{"compound": "ordered InP0.125As0.875", "space_group": "R3m", "method": "MACE-MPA-0 (machine-learned potential)", "G_Hill [GPa]": 21.38, "VRH-averaged elastic modulus E [GPa]": 56.72, "C11 [GPa]": 89.81, "C12 [GPa]": 40.07, "C13 [GPa]": 33.65, "C33 [GPa]": 96.52}